NbSeS3 (space group P-1) | r²SCAN+rVV10 | volume: 22.5 Å³/atom
BaSb2Te5 (space group P4/mmm) | r2SCAN | volume: 35.0 Å³/atom
SrAlO(BO3) (space group Pccn) | r2SCAN | volume: 14.2 Å³/atom
Ho2Cu2GaSi (space group P3m1) | r2SCAN | volume: 18.5 Å³/atom